We ran r²SCAN on MnIr (space group Pnma) and found that its largest atomic moment is 3.45 μB, its magnetisation is 0.00 T, its size of the spin polarisation at Fermi level is 0.0 % and its lead of parallel spins over the best other order is -294 meV per magnetic atom.